Task: estimate the r2SCAN meta-GGA result for Zr$_{3}$AlN (Cmcm, no. 63) ((010)-plane biaxial strain: +1.6%, cell clamped out of plane).
Answer: avg. NN distance r$_{NN}$ 2.418 Å, shortest N–neighbor distance in the first coordination shell 2.280 Å and d$_{max}$ from N to its first coordination shell 2.340 Å

Q: What does DFT-LDA give for TiNb (Pmmn)?
A: The density of states N(E) averaged over approximately E$_{F}$ ± 0.2 eV is 1.713 states/eV per atom.

Task: estimate the r2SCAN+rVV10 result for Zr$_{2}$NiGeSi (C2/m, no. 12) (remark: doubtful: it includes the strain energy of another functional's geometry).
Answer: E$_{f}$ -0.94 eV/atom

Task: estimate the EV93 result for CdHg$_{3}$MgSe$_{5}$ (Imm2, no. 44) (under an applied pressure of 4.5 GPa).
Answer: E$_{onset}$ (α = 10 μm⁻¹) 2.181 eV, R at 589 nm 25.86 %, RI at 589 nm 3.006 and imaginary part of the refractive index at 193 nm 1.664

Q: What does DFT (PBEsol) give for UAgSi (P63/mmc)?
A: The aggregate shear-wave velocity V$_{S}$ is 2.105 km s⁻¹ and the Debye temperature from elastic constants is 267.7 K.

Task: estimate the BEEF-vdW result for TiPt$_{3}$Li$_{2}$ (Cmmm, no. 65) (lattice fixed to that of TiPt$_{3}$Au$_{2}$).
Answer: density of states N(E) averaged over approximately E$_{F}$ ± 0.2 eV 0.496 states/eV per atom

Task: estimate the DFT (PBEsol) result for Cs$_{2}$CAs$_{2}$ (I4/mmm, no. 139).
Answer: density 2.740 g cm⁻³, avg. NN distance r$_{NN}$ 2.521 Å, a 7.102 Å and average nearest-neighbor distance at the 4-coordinate Cs site 3.639 Å

Task: estimate the PBEsol+DMFT result for B20 RhSn (under an applied pressure of 1.5 GPa).
Answer: max. long-lived d moment (PM state) 0.036 μ_B, largest equal-time local magnetic moment of any d shell 1.141 μ_B and mass enhancement m*/m 1.096

Task: estimate the r2SCAN meta-GGA result for gallium bismuthide (I4/m, no. 87) (under an applied pressure of 1 GPa).
Answer: cell volume per atom 25.6 Å³/atom

Task: estimate the DD-RSH-CAM result for Sr$_{2}$HfPtO$_{6}$ (Fm-3m, no. 225) (under an applied pressure of 5 GPa).
Answer: calculated direct band gap 5.009 eV and median photon energy hν for optical transitions 10.68 eV

Task: estimate the HSE06 hybrid DFT result for Fe2Al2Si (P-3m1).
Answer: density of states N(E) averaged over approximately E$_{F}$ ± 0.2 eV 0.598 states/eV per atom, G$_{Hill}$ 81.49 GPa, Hill-averaged Young's modulus 212.4 GPa, C11 297.9 GPa, C12 164.4 GPa and C13 94.44 GPa

Task: estimate the DFT (PBEsol) result for Rh$_{5}$Co (P2/m, no. 10) (parallel magnetic moments).
Answer: calculated VBM–CBM gap 0.00 eV

Task: estimate the OFR2 result for Ba$_{2}$CuCl$_{6}$ (I4/mmm, no. 139).
Answer: calculated VBM–CBM gap 0.00 eV

Q: What does DFT (PBEsol) give for CsCuIrCl$_{6}$ (P312, no. 149)?
A: The lowest ω$_{opt}$(Γ) (< 0 if imaginary) is -78.80 cm-1.

Task: estimate the r2SCAN meta-GGA result for SrVSbO$_{6}$ (P-1, no. 2) (ordered P-1 structure with 67% unlike-atom pairs).
Answer: density 4.708 g cm⁻³, avg. NN distance r$_{NN}$ 1.898 Å, a 5.157 Å, length of lattice vector b 7.294 Å and c lattice constant 7.512 Å

Q: What does PBE0 give for GaAlS$_{3}$ (Cmc2$_{1}$, no. 36) (under biaxial strain of -2.25% in the (010) plane)?
A: The calculated VBM–CBM gap is 4.43 eV.